First-principles data

Within HISS, LiCo2Si (Fm-3m) (fixed LiRh2Si cell) is found to have a net magnetic moment μ of 0.89 μ_B/atom.
Cs6Ag3AuI2 (I4mm) was studied in DFT-PBEsol, where its bulk elastic modulus equals 11 GPa.